Computed values

formula, symmetry, system, theory, remark, diffusion activation energy at constant vacancy concentration [eV]
MoSi2, I4/mmm, "zinc diffusing by the vacancy mechanism, on Si's site, paired with a vacancy of Si", RPBE on r2SCAN geometries, the same calculation in r2SCAN missed its lab check; may not be converged with the cell's size, 0.84